First-principles data

| compound | space group | system | theory | remark | result |
|---|---|---|---|---|---|
| vacancy-compensated Al-doped Pca2₁ HfO2, Al on 6.25% of cation sites and vacancies on 1.56% of O sites | - | epitaxially strained to the (001) plane of the polar phase at -3% biaxial strain, in its own lowest-energy orientation, single Hf30Al2O63 SQS | HSE06 on r²SCAN+rVV10 geometries | not checked against measurements | offset of the highest occupied level from that of the polar Pca2_1 film, aligned at the anions -0.19 eV; conduction-band offset relative to the polar Pca21 film (anion-aligned) -0.37 eV |
| YF3 (010) | - | reaction Y* + 3 F* + 2 SiCl4(g) → Y vacancy + YFCl2(g) + 2 SiFCl3(g) at a top Y atom (originally bonded to 8 F), simulation cell with a 1.66 nm² cross-section parallel to the surface | r²SCAN+rVV10 | this method missed its lab check on which materials etch | net reaction energy per atom removed 5.52 eV |
| amorphous SiO2 film surface with an areal OH density of 4.1/nm² | - | reaction O-H* + Ru(acac)3 → O-Ru(acac)2* + Hacac (Ru(acac)3 = tris(acetylacetonato)ruthenium) at a full inhibitor layer of (dimethylamino)trimethylsilane (bound by SiMe3(NMe2) + H* → SiC3H9* + C2H7N; 2.8 per nm²), cell footprint 1.45 nm², gas pressure set to 10 Pa | transition-state theory on r²SCAN+rVV10 | not checked against measurements; crowded by its periodic images; from a constrained structure, not a true saddle; one patch of a glass that a learned potential made; the slab has a lower form; with estimated vibrations | Arrhenius Ea of the reaction from the adsorbed state at 250 °C 3.70 eV; log₁₀ of the Arrhenius prefactor for the surface reaction starting from the adsorbed state, in s⁻¹, at 250 °C 10.5; log10 k_fwd (k_fwd in s⁻¹, adsorbed reactant) at 250 °C -25.2 |
| bare α-Al2O3(0001) | - | Zn atom (in CH3Zn; bonded to C, and to 2 O of the surface) of reacted ZnMe2 (split into CH3Zn (on O) and CH3 (on Al)), coverage 0.73 per nm² | PBEsol ΔSCF on r²SCAN+rVV10 geometries | its lab check passed, but had no case like this; its calibration, in a metal, may not carry over; other products may be lower | Zn 2p3/2 XPS peak position on a binding-energy scale zeroed at the adsorbate-free surface's vacuum level and calibrated with one measured line 1026.41 eV |
| aqueous conversion of [Cd(C6H5N3)(H2O)5]²⁺ (octahedral, singlet, ligand bound by 1 ring N, protonated at ring N) to [Cd(C6H5N3)(H2O)6]²⁺ (pentagonal bipyramidal, singlet, ligand bound by 1 ring N, protonated at ring N) | - | balanced by liquid water; ligand, in any protonation state: benzotriazole | ωB97M-V/SMD//B3LYP-D4 with 12 explicit outer waters and a learned potential's vibrations | not checked against measurements; unsure by about 10 kJ/mol | standard Gibbs energy change (ΔG°, 25 °C) 29.0 kJ/mol |
| reaction Al(N(CH3)2)2* → Al(N(CH3)2)* + N(CH3)2* on Al-terminated γ-TiAl(110) | - | - | r²SCAN+rVV10//rev-vdW-DF2 | the same calculation in rev-vdW-DF2 missed its lab check; the slab's lower magnetic state isn't used | activation barrier relative to the adsorbed reactant 1.26 eV |
| the gas-phase dissociative ionization e⁻ + Ir(Me-amd)(cod) → Ir(cod) + Me-amd⁺ (rearranged) + 2 e⁻ | - | Me-amd: N,N'-dimethylacetamidinato, cod: 1,5-cyclooctadiene | B2GP-PLYP-D3(BJ)//ωB97X-D3(BJ) | not checked against measurements | reaction threshold energy from thermochemistry at 0 K 13.18 eV |
| H-covered Ge(100) at 12.5 H atoms/nm², starting from the clean p(2×2) buckled-dimer surface | - | simulation cell with a 1.28 nm² cross-section parallel to the surface | r²SCAN+rVV10 | a rebuilt layer, which a real surface needn't reach; this method missed its lab check on level shifts | vacuum level offset between the modified and unmodified surfaces (modified minus unmodified), referenced to the bulk-like region of the slab -0.22 eV |
| gas-phase dissociative electron attachment e⁻ + Ta(NtBu)F2 → TaF2 + NtBu⁻ | - | - | ωB97M-V//ωB97X-D3(BJ) | not checked against measurements; a ground state's spin is unsure | reaction threshold energy from thermochemistry at 0 K 5.66 eV |
| unimolecular decomposition of the free TeOBr cation to Br + TeO⁺ | - | - | ωB97M-V//ωB97X-D3(BJ) | not checked against measurements | fragmentation energy at 0 K 2.22 eV |
| Cl2Cu4La5O4P4 | I4/mmm, no. 139 | relaxed using the r2SCAN functional | r²SCAN + Boltzmann transport with a constant relaxation time | this method missed its lab check on Hall coefficients for a constant mean free path; a component's sign depends on the scattering that is assumed; may not be converged; so anisotropic that a polycrystal's value can lie far from the mean; numerically unsure, as it hardly conducts in one direction | ordinary Hall effect (OHE) coefficient in a weak a-axis magnetic field at 295 K (negative for electrons) 47.0 ×10⁻¹⁰ m³/C; low-field ordinary Hall coefficient RH at 295 K for B ∥ c -2.19 ×10⁻¹⁰ m³/C; orientationally averaged weak-field ordinary Hall coefficient at 295 K 30.6 ×10⁻¹⁰ m³/C |
| otherwise H-covered Si(001)-2×1 | - | band of the Si-Cl stretch of Cl bonded to Si (mixed with the motion of the slab's own bonds; one mode per cell) at the reacting site before the step Cl* + H* → HCl(g) (with both atoms from the first of two neighbouring top atoms that aren't dimerised (SiH-Cl and GeH-H); each site atom also has an outer H), 2.4 nm² cell | DFT (PBEsol) | - | ω_harm 521 1/cm |
| the gas-phase dissociative electron attachment e⁻ + SiH3(OH) → SiH2(OH)⁻ + H | - | - | r²SCAN-D4//ωB97X-D3(BJ) | not checked against measurements | reaction threshold energy from thermochemistry at 0 K 2.73 eV |
| gaseous MoCpCl(CO)⁺ | - | doublet, cation of: carbonylchloro(cyclopentadienyl)molybdenum | ωB97X-D3(BJ) | a ground state's spin is unsure | zero-point vibrational energy (ZPVE) 2.597 eV |
| amorphous ternary oxide containing indium and gallium in a mole ratio of 2 to 1 | - | O atom (bonded to 2 In and 1 Ga at 1.81 to 2.18 Å), quenched, defect-free, sample ID 1 | r²SCAN with semicore states | such values missed their lab check; a learned potential made the glass | NQCC C_Q for ¹⁷O 4.97 MHz |
| few-layer MoS2 (N = 3) in the AbA CaC AbA configuration | - | stacking read from the bottom up, capitals denote anions, electrostatically doped in a symmetric double-gate geometry, carrier temperature 300 K, ions clamped | r²SCAN+rVV10 | not checked against measurements; rough if the carriers fill a light pocket | Fermi level (VBM set to zero) when doped with 3×10¹³ holes per square centimetre -84 meV; Fermi level (VBM set to zero) when doped with 1×10¹³ holes per square centimetre -17 meV; Fermi level (VBM set to zero) when doped with 0.3×10¹³ holes per square centimetre 25 meV; Fermi level relative to the conduction band minimum at an electron density of 0.3×10¹³ cm⁻² -46 meV; Fermi level relative to the conduction band minimum at an electron density of 1×10¹³ cm⁻² -25 meV; Fermi level relative to the conduction band minimum at an electron density of 3×10¹³ cm⁻² 11 meV |
| amorphous HfO2 with 6.7 OH per nm² | - | O atom (bonded to C and Al, and to Hf of the surface) of intact adsorbed AlMe2(OiPr), coverage 0.84 per nm² | r²SCAN ΔSCF on r²SCAN+rVV10 geometries | not checked against measurements; one small patch, and a learned potential made the glass | O 1s BE shift (ref. O bound to C and Al in DMAI vapor) -0.91 eV; initial-state part of the O 1s shift (relative to O bonded to C and Al in gaseous AlMe2(OiPr)) 0.40 eV; final-state (screening) part of the O 1s shift (relative to O bonded to C and Al in gaseous AlMe2(OiPr)) -1.31 eV |
| the gas-phase ion-pair formation e⁻ + SiMe3(dmae) → SiMe3⁻ + dmae⁺ (rearranged) + e⁻ | - | dmae: 2-dimethylaminoethoxo | ωB97M-V//ωB97X-D3(BJ) | not checked against measurements | reaction threshold energy from thermochemistry at 0 K 9.02 eV |
| aqueous oxidation of the Si-Si bond of Si(OH)3-SiH2BH3⁻ (a cluster model of boron-doped silicon) by peracetic acid | - | single-step oxidation in 1 M etchant, 3 extra water molecules treated explicitly | PBE0-D3(BJ)/SMD//B3LYP-D4 | this method missed its lab check | overall free-energy barrier ΔG‡ (25 °C, largest climb from the reactants or any earlier minimum) 79.8 kJ/mol; base-10 logarithm of the per-bond Eyring rate in s⁻¹ at 25 °C and an etchant concentration of 1 mol L⁻¹ -1.2 |
| aqueous hydrolysis of the Si-O bond of SiF3-OSi(NH2)3 (SiON cluster model) assisted by H3PO4 | - | 3 additional explicit H₂O, etchant at 1 mol L⁻¹, alternative pathway (associative) rather than the lowest found | ωB97M-V/SMD//B3LYP-D4 | this method missed its lab check; rough, as a constrained structure stands in for a saddle | overall free-energy barrier ΔG‡ (25 °C, largest climb from the reactants or any earlier minimum) 37.5 kJ/mol |
| gaseous tmeda | - | name: tetramethylethylenediamine | PBE0-D3(BJ)//ωB97X-D3(BJ) | - | ionisation energy (vertical) 7.70 eV; adiabatic ionization potential 6.79 eV |
| aqueous Si-Si bond oxidation reaction Si(OH)3-SiH3 + H2O2 (cluster model of silicon) | - | 1 further explicit water, etchant at 1 mol/L, multistep oxidation | ωB97M-V/SMD//B3LYP-D4 | this method missed its lab check | reactant-complex free energy at 25 °C, referenced to the free reactants 23.4 kJ/mol; G(TS1) − ΣG(isolated reactants) at 25 °C (Si–O bond formation and 2 H transfers) 107.7 kJ/mol; free energy of the adduct intermediate relative to the isolated reactants at 25 °C 54.2 kJ/mol; Gibbs free energy of TS2 (Si–O formation, Si–Si and O–O cleavage, H transfer) relative to the separated reactants at 25 °C 96.3 kJ/mol; free energy of the product complex with respect to the isolated reactants at 25 °C -532.9 kJ/mol |
| amorphous ternary oxide containing indium and gallium in a mole ratio of 1 to 1 | - | O atom (bonded to 1 In and 2 Ga; 2.96 Å from the defect) at an O vacancy (charge 0; the missing O was bonded to 3 Ga; nearest metals Ga at 1.5 Å, Ga at 1.7 Å, Ga at 2.5 Å, In at 3.0 Å and Ga at 3.3 Å) | HSE06 on r²SCAN geometries | such values missed their lab check; a learned potential made the glass | NQCC C_Q for ¹⁷O 6.01 MHz |
| ordered Hf0.5Zr0.5O2 | P2_1, no. 4 | interstitial aluminum, ordered structure, atoms exchanged with the bulk elements | HSE06 hybrid DFT | a lower state may be missing; not checked against measurements | defect formation energy of the -1 charge state for EF at the valence band edge 9.88 eV |